DFT results

* Heusler InPt2Sc: r2SCAN enthalpy of formation -1.01 eV per atom
* AuCu7 (Fm-3m): r²SCAN+rVV10 enthalpy of formation 0.01 eV per atom